Computed values

With r2SCAN+rVV10, we obtain for C₁₀H₁₀Cl₆CoN₂ (space group #2) a m_e* at 8° from the (010) plane normal of 9.2 m_0 and an effective electron mass at 8° to the a direction of 15 m_0.

Calculations on C₁₀H₂₂Cl₂N₂O₄ (space group #2) with r2SCAN+rVV10 yield an effective electron mass at 9° to the a direction of 1.6 m_0, a m_e* at 18° from the (010) plane normal of 2.5 m_0 and an electron mass 9° off the ab-plane normal of 13 m_0.